Q: What does DFT (PBEsol) give for wurtzite GaN with Lu on 33.3% of the cation sites ((0001) film at 0% biaxial strain, one quasi-random Ga32Lu16N48 cell, single domain) (remark: not checked against measurements)?
A: The e33 is 1.71 C m⁻², the e31 is -0.55 C m⁻², the e15 is -0.28 C m⁻² and the clamped-film piezoelectric coefficient e31,f is -1.49 C m⁻².

Q: What does DFT (PBEsol) give for ZrO2:(V,N) in the polar Pca2₁ phase, 12.5% cation-site V and 6.25% anion-site N (stress-free, one quasi-random Zr28V4O60N4 cell, single domain, axis 1 the long one and 3 along the polarization as counted from fluorite) (remark: not checked against measurements; a more distorted form of the stress-free polar phase is lower)?
A: The e33 is -1.61 C m⁻², the e31 is -2.09 C m⁻², the e32 is -1.61 C m⁻², the e15 is -0.30 C m⁻² and the e24 is 0.83 C m⁻².

Task: estimate the HSE06 hybrid DFT result for wurtzite ZnO with 8.33% Be on the cation sublattice (stress-free, one quasi-random Zn44Be4O48 cell, single domain) (remark: not checked against measurements).
Answer: e33 1.12 C m⁻², e31 -0.55 C m⁻², e15 -0.42 C m⁻² and clamped-film piezoelectric coefficient e31,f -1.07 C m⁻²

Task: estimate the DFT (PBEsol) result for polar orthorhombic (Pca21) Hf0.5Zr0.5O2 with La on 12.5% of the cation sites, Si on 6.25% of the cation sites and compensating vacancies on 3.12% of the O sites (stress-free, one quasi-random Hf13Zr13La4Si2O62 cell, single domain, axis 1 the long one and 3 along the polarization as counted from fluorite) (remark: not checked against measurements; functionals disagree widely).
Answer: e33 0.21 C m⁻²

Task: estimate the DFT (PBEsol) result for polar orthorhombic (Pca21) ZrO2 with Ce on 6.25% of the cation sites ((001) film at -3% biaxial strain, one quasi-random Zr30Ce2O64 cell, single domain, axis 1 the long one and 3 along the polarization as counted from fluorite) (remark: not checked against measurements; functionals disagree widely).
Answer: e33 -0.65 C m⁻²

Task: estimate the DFT-LDA result for silicon-doped wurtzite AlN (6.25% of the cation sites) with 2.08% compensating cation vacancies ((0001) film at +1% biaxial strain, one quasi-random Al44Si3N48 cell, single domain) (remark: not checked against measurements).
Answer: e33 1.86 C m⁻², e31 -0.59 C m⁻², e15 -0.30 C m⁻² and clamped-film piezoelectric coefficient e31,f -1.20 C m⁻²

Task: estimate the DFT (PBEsol) result for polar orthorhombic (Pca21) ZrO2 with Mg on 3.12% of the cation sites and compensating vacancies on 1.56% of the O sites ((001) film at -3% biaxial strain, one quasi-random Zr31MgO63 cell, single domain, axis 1 the long one and 3 along the polarization as counted from fluorite) (remark: not checked against measurements; functionals disagree widely).
Answer: e33 -0.23 C m⁻²

Q: What does r2SCAN+rVV10 give for Ca and Zr co-doped wurtzite GaN (8.33% and 8.33% of cation sites, respectively) (stress-free, one quasi-random Ga40Ca4Zr4N48 cell, single domain) (remark: not checked against measurements)?
A: The e33 is 1.14 C m⁻², the e31 is -0.48 C m⁻², the e15 is -0.33 C m⁻² and the clamped-film piezoelectric coefficient e31,f is -0.90 C m⁻².

Task: estimate the DFT (PBEsol) result for Zn and Zr co-doped wurtzite AlN (25% and 25% of cation sites, respectively) (stress-free, one quasi-random Al24Zn12Zr12N48 cell, single domain) (remark: not checked against measurements).
Answer: e33 2.88 C m⁻², e31 -0.60 C m⁻², e15 -0.31 C m⁻² and clamped-film piezoelectric coefficient e31,f -2.46 C m⁻²

Task: estimate the HSE06 hybrid DFT result for Pca2₁ ZrO2 with 12.5% La on cation sites, compensated by vacancies on 3.12% of O sites (stress-free, one quasi-random Zr28La4O62 cell, single domain, axis 1 the long one and 3 along the polarization as counted from fluorite) (remark: not checked against measurements; the polar phase is strongly distorted; functionals disagree widely).
Answer: e33 -0.51 C m⁻²

Task: estimate the DFT-LDA result for Pca2₁ HfO2 with 6.25% Sc on cation sites, compensated by vacancies on 1.56% of O sites ((111) film at -2% biaxial strain, one quasi-random Hf30Sc2O63 cell, single domain, axis 1 the long one and 3 along the polarization as counted from fluorite) (remark: not checked against measurements).
Answer: e33 -1.66 C m⁻², e31 -0.76 C m⁻², e32 -1.37 C m⁻², e15 -0.06 C m⁻² and e24 0.73 C m⁻²

Q: What does r2SCAN+rVV10 give for polar orthorhombic (Pca21) ZrO2 with Al on 6.25% of the cation sites and Ta on 6.25% of the cation sites ((001) film at -2% biaxial strain, one quasi-random Zr28Al2Ta2O64 cell, single domain, axis 1 the long one and 3 along the polarization as counted from fluorite) (remark: not checked against measurements; functionals disagree widely)?
A: The e33 is -0.90 C m⁻².

Task: estimate the DFT (PBEsol) result for hafnium-doped wurtzite GaN (18.8% of the cation sites) with 6.25% compensating cation vacancies (stress-free, one quasi-random Ga36Hf9N48 cell, single domain) (remark: not checked against measurements; functionals disagree widely).
Answer: e33 1.13 C m⁻²

Q: What does r2SCAN+rVV10 give for Ca and Ge co-doped wurtzite AlN (25% and 25% of cation sites, respectively) (stress-free, one quasi-random Al24Ca12Ge12N48 cell, single domain) (remark: not checked against measurements)?
A: The e33 is 1.36 C m⁻², the e31 is -0.53 C m⁻², the e15 is -0.30 C m⁻² and the clamped-film piezoelectric coefficient e31,f is -1.09 C m⁻².

Task: estimate the r2SCAN meta-GGA result for o-ZrO2 (Pca2₁, polar) with 1.56% of O sites vacant and uncompensated ((001) film at -2% biaxial strain, Zr32O63 cell, single domain, axis 1 the long one and 3 along the polarization as counted from fluorite) (remark: not checked against measurements).
Answer: e33 -0.98 C m⁻², e31 -0.98 C m⁻², e32 -1.91 C m⁻², e15 -0.08 C m⁻² and e24 0.85 C m⁻²

Q: What does DFT (PBEsol) give for wurtzite GaN with Lu on 16.7% of the cation sites ((0001) film at +2% biaxial strain, one quasi-random Ga40Lu8N48 cell, single domain) (remark: not checked against measurements)?
A: The e33 is 1.69 C m⁻², the e31 is -0.38 C m⁻², the e15 is -0.18 C m⁻² and the clamped-film piezoelectric coefficient e31,f is -1.08 C m⁻².

Q: What does HSE06 hybrid DFT give for Mg and Ta co-doped wurtzite AlN (8.33% and 4.17% of cation sites, respectively) (stress-free, one quasi-random Al42Mg4Ta2N48 cell, single domain) (remark: not checked against measurements)?
A: The e33 is 1.73 C m⁻², the e31 is -0.60 C m⁻², the e15 is -0.30 C m⁻² and the clamped-film piezoelectric coefficient e31,f is -1.21 C m⁻².

Task: estimate the DFT-LDA result for polar orthorhombic (Pca21) ZrO2 with Al on 6.25% of the cation sites and Ta on 6.25% of the cation sites (stress-free, one quasi-random Zr28Al2Ta2O64 cell, single domain, axis 1 the long one and 3 along the polarization as counted from fluorite) (remark: not checked against measurements).
Answer: e33 -1.89 C m⁻², e31 -1.78 C m⁻², e32 -1.91 C m⁻², e15 -0.27 C m⁻² and e24 0.89 C m⁻²

Task: estimate the DFT (PBEsol) result for Mg and Hf co-doped wurtzite AlN (8.33% and 8.33% of cation sites, respectively) ((0001) film at +2% biaxial strain, one quasi-random Al40Mg4Hf4N48 cell, single domain) (remark: not checked against measurements).
Answer: e33 2.58 C m⁻², e31 -0.62 C m⁻², e15 -0.19 C m⁻² and clamped-film piezoelectric coefficient e31,f -1.94 C m⁻²

Task: estimate the r2SCAN meta-GGA result for Pca2₁ HfO2 with 12.5% Tb on cation sites, compensated by vacancies on 3.12% of O sites (stress-free, one quasi-random Hf28Tb4O62 cell, single domain, axis 1 the long one and 3 along the polarization as counted from fluorite) (remark: not checked against measurements).
Answer: e33 -0.74 C m⁻², e31 -0.68 C m⁻², e32 -1.08 C m⁻², e15 0.07 C m⁻² and e24 0.63 C m⁻²

Task: estimate the DFT (PBEsol) result for Mg and Zr co-doped wurtzite AlN (16.7% and 16.7% of cation sites, respectively) ((0001) film at -2% biaxial strain, one quasi-random Al32Mg8Zr8N48 cell, single domain) (remark: not checked against measurements).
Answer: e33 1.89 C m⁻², e31 -0.75 C m⁻², e15 -0.49 C m⁻² and clamped-film piezoelectric coefficient e31,f -1.63 C m⁻²

Q: What does DFT (PBEsol) give for wurtzite AlN with oxygen substituted on 12.5% of anion sites and a compensating cation-vacancy concentration of 4.17% of cation sites (stress-free, Al46N42O6 cell, single domain) (remark: not checked against measurements)?
A: The e33 is 1.52 C m⁻², the e31 is -0.79 C m⁻², the e15 is -0.34 C m⁻² and the clamped-film piezoelectric coefficient e31,f is -1.26 C m⁻².

Task: estimate the r2SCAN+rVV10 result for wurtzite Zn0.67Mg0.33O with 8.33% Ca on the cation sublattice (stress-free, one quasi-random Zn28Mg16Ca4O48 cell, single domain) (remark: not checked against measurements).
Answer: e33 1.63 C m⁻², e31 -0.64 C m⁻², e15 -0.47 C m⁻² and clamped-film piezoelectric coefficient e31,f -1.71 C m⁻²

Q: What does r2SCAN meta-GGA give for wurtzite GaN with 8.33% Y on the cation sublattice ((0001) film at -3% biaxial strain, one quasi-random Ga44Y4N48 cell, single domain) (remark: not checked against measurements)?
A: The e33 is 0.54 C m⁻², the e31 is -0.71 C m⁻², the e15 is -0.50 C m⁻² and the clamped-film piezoelectric coefficient e31,f is -0.88 C m⁻².